First-principles data

silver tantalum selenide (AgTaSe3) (Cmcm) | r²SCAN | solar energy absorption of an opaque layer 62 % | VLT (10 nm film) 37 % | width of the energy range where the principal components of Re ε differ in sign 0.00 eV | average interband contribution to Im(ε) in the 800–2500 nm range 3.8
LaPt4Bi (F-43m) | r²SCAN | absorptive part of the interband relative permittivity at 3 eV 19 | absorptive part of the interband relative permittivity at 5 eV 9.4
CrNi (P4/mmm) | r²SCAN | Ni local moment 0.22 Bohr magnetons
cesium lithium uranium chloride (CsLi2UCl6) (C2/c) | r²SCAN+U | magnetization 0.11 T